DFT results

| Crystal | Space group | Case | Theory | Result |
|---|---|---|---|---|
| Sr2InRuO6 | P2_1/c | - | r2SCAN | formation enthalpy -2.2 eV/atom |
| VOF2 | P1 | - | r²SCAN+U and HSE06 | frequency of the highest polar LO mode 1010 cm⁻¹ |
| Zn3BeS4 | I-42m | holes | HSE06+SOC | thermoelectric power at room temperature and a carrier density of 1e+18 cm⁻³ 560 uV/K; thermoelectric power at room temperature and a carrier density of 1e+19 cm⁻³ 366 uV/K; thermoelectric power at room temperature and a carrier density of 1e+20 cm⁻³ 191 uV/K; thermoelectric power at room temperature and a carrier density of 1e+21 cm⁻³ 69 uV/K |
| Ba2ZnSb2 | Ibam | holes | HSE06+SOC | thermoelectric power at room temperature and a carrier density of 1e+18 cm⁻³ 455 uV/K; thermoelectric power at room temperature and a carrier density of 1e+19 cm⁻³ 263 uV/K; thermoelectric power at room temperature and a carrier density of 1e+20 cm⁻³ 102 uV/K; thermoelectric power at room temperature and a carrier density of 1e+21 cm⁻³ 38 uV/K |